DFT results

model of the nitrided Si(001)–SiO2 interface, Si dangling bond (backed by three Si) with added F (charge 0; 0.6 Å into the Si from the interface; nearest its centre are F at 0.8 Å, Si at 0.8 Å and Si at 2.7 Å) in a stack
functional: PBEsol on HSE06 geometries
remark: atoms' shifts narrowly missed their lab check; one small model of the interface
initial-state Si 2p binding-energy shift caused by the defect (one atom 0.8 Å from the defect's centre): 0.78 eV
initial-state Si 2p binding-energy shift caused by the defect (one atom 2.7 Å from the defect's centre): -0.04 eV
initial-state Si 2p binding-energy shift caused by the defect (mean over 2 atoms 2.8 Å from the defect's centre): -0.03 eV
initial-state O 1s binding-energy shift caused by the defect (one atom 3.3 Å from the defect's centre): -0.04 eV
initial-state O 1s binding-energy shift caused by the defect (one atom 3.4 Å from the defect's centre): -0.13 eV
initial-state N 1s binding-energy shift caused by the defect (one atom 3.5 Å from the defect's centre): 0.01 eV